Calculated properties

CoRu$_{3}$Hf$_{4}$ (No. 47) by PET-OMat-S (machine-learned potential) → volume 16.8 Å³/atom